First-principles data

With DFT-PBEsol, we obtain for perovskite CsCdF3 ((001) biaxial strain, ε = +1%) a calculated lowest direct band-gap energy E_dir of 4.230 eV. Calculations on CaMn2Sb2 (space group P-3m1) (at 2 GPa) with DFT-r2SCAN yield an average volume per atom of 25.4 Å3/atom. With DFT-PBE, we obtain for cubic perovskite SrFeO3 (space group Pm-3m) an average volume per atom of 11.4 Å3/atom. With PET-OMAD-S (machine-learned potential), we obtain for SrZrB4C4 (space group P4/m, #83) a frequency of the lowest Γ-point optical mode (negative values denote imaginary frequencies) of 142.1 cm-1. Calculations on GeBi2Sb2Te7 (space group P3m1, #156) ((0001) biaxial strain, ε = +1.5%) with DFT (LDA) yield a strain energy Es of 3.040 meV/atom and an avg. in-plane stress (+ = tension) of 1.110 GPa. With DFT (LDA), we obtain for LiPt4Au2Cd (space group Pmmm, #47) ((001) biaxial strain, ε = -1.2%) a calculated energy band gap of 0.00 eV. Calculations on Mg4CdNiO6 (space group P2/m, #10) with DFT (LDA) yield a formation enthalpy of -2.31 eV atom⁻¹. Calculations on ordered In0.5Ga0.5As (space group Cm, #8) (under uniaxial strain of +0.8% in the [010] direction) with DFT-PBEsol yield a strain energy Es of 0.370 meV/atom and an applied uniaxial stress (σ > 0 for tension) of 0.638 GPa. Calculations on Lu3NiGa5 (space group P-62m) (+0.5% uniaxial strain along [0001]) with MACE-MPA-0 (machine-learned potential) yield a strain energy Es of 0.173 meV/atom and an applied uniaxial stress (σ > 0 for tension) of 0.596 GPa. With DFT-PBEsol, we obtain for GaAl2As3 (space group Imm2, #44) a directionally averaged hole effective mass (harmonic mean) of 0.183 m₀. Calculations on a free-standing 2D crystal of ordered Sn0.5Si0.5S0.5Se1.5 with DFT-r2SCAN (remark: doubtful) yield an ionization potential (IP) of 5.86 eV. With rVV10, we obtain for InCuS (space group Pma2) a crystal density of 4.744 g/cc, a ⟨dNN⟩ of 2.342 Å, a cell parameter a of 7.003 Å and an avg. 1NN shell distance (S site) of 2.172 Å. Calculations on Ba2CaCl6 (space group I4/mmm, #139) with PET-MAD-S 1.6 (machine-learned potential) (remark: without LO-TO splitting) yield an ω_max(Γ) of 346 cm-1. Calculations on ordered PdNiGe0.5Si1.5 (space group Pm, #6) with DFT-PBE yield a density of states within about 0.2 eV of the Fermi energy of 0.283 states/eV per atom. Calculations on ordered Si0.5Ge0.5O2 (space group Pmn21, #31) with PBE+U yield a directionally averaged hole effective mass (harmonic mean) of 1.311 m₀. With DFT-PBEsol, we obtain for ordered Ba0.5Sr0.5ZrO3 (space group Cmcm, #63) a calculated energy band gap of 3.35 eV. With DFT-PBEsol, we obtain for ZrMoN2 (space group P4/mmm, #123) a K0 of 306 GPa. With DFT (LDA), we obtain for cubic BaZrO3 (space group Pm-3m, #221) (relaxed from orthorhombic Amm2) (remark: doubtful: it includes the strain energy of another functional's geometry) a formation enthalpy of -3.82 eV atom⁻¹. When it is measured, the formation enthalpy is -423.2 kcal/mol (298 K). Calculations on V2MoRu (space group Fm-3m, #225) (P = 4.5 GPa) with DFT-r2SCAN yield a frequency of the lowest Γ-point optical mode (negative values denote imaginary frequencies) of 209.4 cm-1. Calculations on SSi3O8 (space group C2, #5) with MACE-MPA-0 (machine-learned potential) (remark: without LO-TO splitting) yield an ω_max(Γ) of 1126 cm-1. With SCAN, we obtain for D022 ZrAl3 (remark: doubtful) a ⟨vF⟩ of 6.325 10⁵ m/s. Calculations on Sc5AlN6 (space group P31m, #157) with PET-OMAD-S (machine-learned potential) (remark: without LO-TO splitting) yield an ω_max(Γ) of 661 cm-1. Calculations on Hf3Sn3N8 (space group P-6, #174) with DFT-PBE (remark: without LO-TO splitting) yield an ω_max(Γ) of 773 cm-1. Calculations on Ni3Cu3Sn2 (space group Amm2, #38) ((100) biaxial strain, ε = +2.4%) with DFT-PBE yield a cell parameter a of 4.219 Å, a unit-cell parameter b of 5.580 Å, a lattice parameter c of 9.584 Å, a crystal density of 8.894 g/cc, a ⟨dNN⟩ of 2.594 Å and a shortest center-to-vertex distance in the Ni coordination polyhedron of 2.590 Å. Calculations on a free-standing 2D crystal of SnSb2Se2Te2 (εxx = +3.2%, other strain components zero, x ∥ shortest lattice vector) with DFT-r2SCAN yield a ⟨dNN⟩ of 2.929 Å, a thickness t measured between outermost atomic centres of 10.91 Å, a shortest center-to-vertex distance in the Sb coordination polyhedron of 2.976 Å and a d_max from Sb to its first coordination shell of 3.040 Å. With DFT-PBEsol, we obtain for LaScO3 (space group P3m1, #156) (remark: doubtful: it includes the strain energy of another functional's geometry) a formation enthalpy of -3.48 eV atom⁻¹. With DFT-PBEsol, we obtain for monoclinic HfO2 (space group P21/c, #14) (+3% biaxial strain in (001), no Poisson relaxation) an electron effective mass m* of 1.46 m₀. With DFT-r2SCAN, we obtain for NaCl-type ZrS a density of states within about 0.2 eV of the Fermi energy of 0.591 states/eV per atom and a ⟨vF⟩ of 8.657 10⁵ m/s. With revTPSS, we obtain for Ru2Nb2CN3 (space group I4/mmm, #139) (P = 10 GPa) a density of states within about 0.2 eV of the Fermi energy of 0.608 states/eV per atom. Calculations on WSSe (space group P3m1) (-1.5% uniaxial strain along [11-20]) with PBE+D3(BJ) yield a directionally averaged hole effective mass (harmonic mean) of 0.748 m₀. Calculations on In2Al3P2As3 (space group R3m) (at 2 GPa) with PBEsol+D3 yield an average volume per atom of 23.2 Å3/atom. With PBE+D3(BJ), we obtain for HgZnSbI (space group P3m1, #156) (same cell size and shape as HgZnAsI) a ⟨dNN⟩ of 2.598 Å and an average nearest-neighbor distance at the 4-coordinate Sb site of 2.512 Å.